compound, symmetry, system, method, lowest Γ-point phonon frequency excluding acoustic modes (imaginary reported as negative) [1/cm]
Zr6C2B, "P-31m, no. 162", -, MACE-MPA-0 (machine-learned potential), 112.6
C49 TiSi2, "Cmcm, no. 63", +3% uniaxial strain along [001], GGA-PBEsol, 193.1
YAuO2, R-3m, -, LDA, 93.88
Cd3Pt4Li intermetallic, "I4/mmm, no. 139", -, GGA-PBEsol, 68.62